Computed values

2H-BaNiO3 (P63/mmc) / the RPA on the bulk modulus (on r2SCAN's orbitals) / RPA bulk modulus: 95.6 GPa